We ran DFT (r2SCAN) on Nb2PdPt9 [P4/mmm, no. 123] and found that its volume-normalised absorption cross-section of a small spherical particle in water over 400–700 nm is 8.5 μm²/μm³ and its volume-normalised absorption cross-section of a small spherical particle in water over 700–1350 nm is 2.6 μm²/μm³.